formula, space group, system, method, remark, result
Al interstitial in a-TeO2, -, "total charge +3, sample mean over the set of cells", DD-PBE0 on r²SCAN geometries, not checked against measurements; a learned potential made the glass; a saddle is unconfirmed; a lower path may be missing, "E_m (10 Å, from lowest-energy site) 3.00 eV"
baddeleyite-type HfO2, -, "Al-on-Hf substitution, M_tot = 1 μ_B at q = 0, M_tot = 0 μ_B at q = -1", DFT (r2SCAN), the same atoms are lower as another defect; this method missed its lab check, ε(-/0) − E_v 0.20 eV; E_c − ε(-/0) 4.39 eV
Ir(acac)3 adsorbed on bare Ir(111), -, "non-dissociative adsorption, θ = 0.63 nm⁻²", r²SCAN+rVV10, -, net Bader charge of the adsorbate -0.73 e; change in surface work function due to the adsorbate -1.79 eV
monoclinic (P21/c) ZrO2 with Lu on 6.25% of the cation sites and Nb on 6.25% of the cation sites, -, "stress-free, one quasi-random Zr28Lu2Nb2O64 cell", hybrid DFT (HSE06), -, "⟨ε^S⟩, static relative permittivity 20.0; lowest principal clamped static permittivity ε^S 16.5; median principal value of the static relative permittivity tensor, constant strain 20.9; highest principal static k value at fixed strain 22.7"
α-quartz SiO2, P3221, "interstitial F next to interstitial F, charge -1, spin 1/2, about C1 symmetry, nucleus: O with 2 Si at 1.63 to 1.75 Å, 2.25 Å from the atom with the most spin", r²SCAN on HSE06 geometries, "this charge is never the stable one; HSE06, which gave the structure, may spread the hole too far", ¹⁷O NQCC 5.80 MHz; N↑ − N↓ in the atom's Voronoi cell 0.360 electrons
"aqueous cleavage of the Si-C bond of Si(OH)3-CH=CH2 (a cluster model of a low-k film, as made or after a plasma) by OH⁻", -, "1 M etchant, 3 more waters treated explicitly, associative channel", ωB97M-V/C-PCM//B3LYP-D4, "this method missed its lab check; B3LYP-D4 and ωB97M-V disagree, so the saddle may be misplaced", "effective activation Gibbs energy at 25 °C (maximum rise above the lowest preceding minimum, reactants included) 101.5 kJ mol⁻¹; common logarithm of the transition-state theory (TST) rate per bond per second in 1 molar etchant at 25 °C -5.0"
"adsorbed O atom on O-precovered Mo(110), precoverage 9.1 × 10¹⁴ cm⁻²", -, in-plane cell area 1.75 nm², r²SCAN+rVV10//rev-vdW-DF2, the same calculation in rev-vdW-DF2 missed its lab check on clean surfaces, energy of formation from H2O(g) and H2(g) -1.44 eV
CHNC(CH3)NC* → CNC(CH3)NC* + H* on Ru(10-15), -, -, harmonic transition-state theory on r²SCAN+rVV10//rev-vdW-DF2, the same calculation in rev-vdW-DF2 missed its lab check on barriers, "log10(k_f/s⁻¹) at 200 °C 9.7; log10(k_f/s⁻¹) at 300 °C 10.5; log10(k_f/s⁻¹) at 400 °C 11.1; 300 °C reverse rate constant per site at unit coverages, log10(k/s⁻¹) 4.3"
beta-Si3N4, P63/m, Na-on-Si substitution, r²SCAN with HSE06 band edges, an unsure finite-size correction; such peaks were too low in GaN, "free-to-bound emission peak (radiative electron capture, initial q = -2) 2.07 eV"
"B-doped layered hexagonal Al0.67Sc0.33N (16.7% of cation sites, layers held flat)", -, "ε_xx = ε_yy = +3% referred to the wurtzite phase's (0001) plane, one SQS realization, Al24Sc16B8N48", r²SCAN+rVV10, -, "effective coordination number around Al 3.8; d_mean(Al), bond length 1.915 Å; effective coordination number around Sc 4.5; d_mean(Sc), bond length 2.112 Å; effective coordination number around B 2.4; d_mean(B), bond length 1.419 Å"
AlN, P63mc, "WZ, (10-10)[-12-10] shear loading, other σ_ij = 0", DFT (r2SCAN), -, stiffness of the softest long-wavelength acoustic mode at a shear strain of 21% 18.8 GPa
decomposition of chemisorbed or physisorbed N(CH3)2 to surface-bound CH3NCH2 and H on Co/Si-terminated CoSi(100), -, -, harmonic transition-state theory on rev-vdW-DF2, this method missed its lab check on barriers, "log10(k_f/s⁻¹) at 200 °C 5.8; log10(k_f/s⁻¹) at 300 °C 7.0; log10(k_f/s⁻¹) at 400 °C 7.9; 300 °C reverse rate constant per site at unit coverages, log10(k/s⁻¹) 8.4"